Compound; Space group; Functional; Energy of mixing from LiMgAs and LiZnAs in the F-43m structure [meV/atom]
tetragonal ordered LiMg₀.₅Zn₀.₅As; P-4m2; SCAN; 17.66